Crystal & Symmetry & Functional & Lowest optical phonon at the zone centre (negative if imaginary) [cm⁻¹] \\
\hline
Al$_{2}$Cu & P4/mmm, no. 123 & GGA-PBE & 132.4 \\